Computed values

Formula  Symmetry  System  Functional  Result
Sc-Rh-Cu-Ga compound Sc₄RhCu₂Ga  R-3m  -  PET-OMat-S (machine-learned potential)  elastic stiffness c44 38.36 GPa; isotropic Poisson ratio (VRH) 0.312; polycrystalline P-wave velocity 5.124 km/s; vt (polycrystal) 2.676 km/s; θD^el 342.6 K
Ag-Zn-Ga compound Ag₅Zn₂Ga₄  C2/m  -  DFT (PBEsol)  enthalpy of formation -0.02 eV atom⁻¹
zirconium lead arsenide (Zr₅Pb₃As)  P6₃/mcm  -  DFT (r2SCAN)  a-axis lattice constant 8.752 Å; cell length c 6.036 Å
LaTlSeTe(11-20)  R3m  film thickness 6.7 Å  DFT (PBEsol)  E_surf 0.61 J/m^2